First-principles data

Crystal & Case & Theory & Remark & Result \\
\hline
the reaction Sc(N(CH3)2)3(g) + 3/2 [AlI3]2(g) + 3 H2(g) → Al3Sc(s) + 3 HCN(g) + 3 CH4(g) + 9 HI(g) & - & RPBE//rev-vdW-DF2 & this method missed its lab check, putting depositions too far uphill & electronic energy of reaction 10.91 eV; free energy change of the reaction at 200 °C, 1 bar of each gas 3.47 eV; free energy change of the reaction at 300 °C, 1 bar of each gas 2.14 eV; free energy change of the reaction at 400 °C, 1 bar of each gas 0.81 eV \\
H$_3$PO$_4$-assisted Si-N hydrolysis step in aqueous etching of SiCN (modeled by the Si(NH$_2$)$_3$-N(CH$_3$)SiH$_3$ cluster) & microsolvated by 3 extra waters, 1 mol/L etchant, associative route & ωB97M-V/C-PCM//B3LYP-D4 & this method missed its lab check; in ωB97M-V/SMD it lies below a neighboring minimum, so is no barrier from that side & free energy ΔG of the fifth activated complex (2 hydrogen transfers) relative to the separate reactants at 25 °C -17.7 kJ mol⁻¹; Gibbs energy of the seventh transition state relative to the separated reactants (H transfer, 25 °C) -28.3 kJ/mol; Gibbs energy of the eighth transition state relative to the separated reactants (H transfer, 25 °C) -21.4 kJ/mol \\
α-cristobalite SiO2(101) with 4.9 single silanols per nm² & etch step (*CH2)(*O)2SiF + H(g) → (*O)2SiF• + *CH3 (H• breaking the Si-C back bond, from the C side; CH2 in place of one of the site's O neighbours), 1.63 nm² cell & transition-state theory on HSE06-D3(BJ)//r²SCAN+rVV10 & this method missed its lab check on barriers; semilocal DFT tends to lower or remove radicals' barriers & log10 of the rate of passing over the activation barrier in s⁻¹ per available site, gas reactant at 1 Torr, 25 °C -18.5; log10 of the rate of passing over the activation barrier in s⁻¹ per available site, gas reactant at 1 Torr, 250 °C -8.4; log10 of the rate of passing over the activation barrier in s⁻¹ per available site, gas reactant at 1 Torr, 600 °C -3.0 \\
one As atom filling a single Si vacancy 1.6 Å beneath the Ni/Si-terminated (010) facet of NiSi & indexed with b < a < c & BEEF-vdW on rescaled rev-vdW-DF2 geometries & the same calculation in rev-vdW-DF2 missed its lab check on pure metals; metastable, as a structure with a displaced host atom lies lower & energy change on replacing one silicon atom with arsenic drawn from gaseous AsH$_3$ less 3/2 H$_2$, the removed atom going to solid silicon 0.00 eV; segregation energy relative to the equivalent site 5.0 Å below the surface (negative if this site is favored) -0.02 eV \\
bare Mo(110) & O atom (bonded to C, and to 2 Mo of the surface) of intact adsorbed CO, coverage 0.89 per nm² & RPBE ΔSCF on r²SCAN+rVV10 geometries & not checked against measurements & O 1s CLS vs. C-bonded O in gas-phase CO (WF of the adsorbate-free surface added) -6.45 eV \\
gas-phase reaction CH3 → CH2 + H & - & r²SCAN+rVV10//PBE0-D3(BJ) & - & ΔH_298K of reaction 453.6 kJ mol⁻¹ \\
AlCl₃(ads) → AlCl₂(ads) + Cl(ads) on RhAl(110) with mixed Al/Rh termination & - & RPBE//rev-vdW-DF2 & this method puts whole depositions too far uphill & ΔE of reaction with adsorbates at infinite separation -0.13 eV \\
unsupported (010) nanosheet comprising 6 cationic layers of m-ZrO$_2$ (P21/c) & H$_2$O coverage of 4 per 27 Å² on each side & r²SCAN+rVV10 & not checked against measurements & interlayer separation Δz between cation planes 1 and 2 (plane 1 at the surface, two-face average) 2.626 Å; interlayer separation Δz between cation planes 2 and 3 (plane 1 at the surface, two-face average) 2.619 Å; interlayer separation Δz between cation planes 3 and 4 (plane 1 at the surface, two-face average) 2.617 Å \\